Formula; Space group; System; Functional; Remark; Electron effective mass [m_0]
YZnPS; R-3m; sheet, 1 layer; rVV10; -; 0.11
Zr2MnIn2S6; C2/m, no. 12; -; r²SCAN; not the ground state; 0.66
PbSn5O8; P-1, no. 2; -; mBJ; -; 1.05
CdPSe2S; C2/m, no. 12; two-dimensional structure, 2 layers; HSE06+D3; -; 0.20